DFT results

Pt5Au (P4/mmm)
functional: MS-B86bl
density of states within about 0.2 eV of the Fermi energy: 1.391 states/eV per atom

ordered Ta0.8Nb0.2W (P4/mmm)
functional: PET-OMat-S (machine-learned potential)
elastic stiffness coefficient c44: 56.35 GPa
Poisson's ratio νH in the Hill approximation: 0.375
isotropic aggregate VP: 4.351 km s⁻¹
transverse wave speed cT in a polycrystalline solid: 1.944 km s⁻¹
Debye temperature ΘD from the average sound velocity: 253.4 K